Computed values

Calculations on the [Ni(NH3)3(H2O)3]3+ cation in aqueous media (doublet state, octahedral geometry) with ωB97M-V/SMD//B3LYP-D4 with no outer waters yield a smallest Ni–ammine Wiberg bond order of 0.42, a WBI_max(Ni-NH3) of 0.47, a Ni–O_w Wiberg bond index (min) of 0.18 and a largest Ni–O(water) Wiberg bond index of 0.25.